Calculated properties

InGaZnO4 in a low-density amorphous state at 4.75 g/cm³, O atom (bonded to 1 In and 2 Ga at 1.86 to 2.12 Å), defect-free, melt-quenched sample 6
functional: HSE06 on r²SCAN geometries
remark: such values missed their lab check; a learned potential made the glass
¹⁷O C_Q: 5.24 MHz